DFT results

## La5Y3Sb8 [R-3m], neutral missing La atom (v_{La}) (site 3 of 3), 32-atom supercell, elemental reference states
DFT-HSE06 results
remark: doubtful: it includes the strain energy of another functional's geometry
formation energy E_f: 6.44 eV

## V4MnAl [P4/mmm]
DFT-HSE06 results
density of states within about 0.4 eV of the Fermi energy: 0.724 states/eV per atom

## MgZnSi2O6 [C2/c]
DFT-r2SCAN results
cell volume per atom: 10.9 Å³ per atom

## YMnC2(11-20) surface [P63/mmc], 5.0 Å thin film
HISS results
remark: doubtful: the cells may differ in a second way, such as a distortion that only some of them made, so their differences needn't come from the stated change
magnetic moment per atom: 0.70 Bohr magnetons per atom

## Sr2Au5Al5 [Pmmm]
r2SCAN-L results
density of states within about 0.4 eV of the Fermi energy: 0.376 states/eV per atom

## MgLa2Co2(101) surface [P4/mbm], 8.7 Å thin film
DFT-PBEsol results
surface energy: 0.72 J/m^2

## MnAl5 [P-62m]
DFT-HSE06 results
calculated bandgap energy: 0.00 eV

## Ir2Rh3Pt2 [P-1]
DFT-HSE06 results
density of states within about 0.4 eV of the Fermi energy: 0.931 states/eV per atom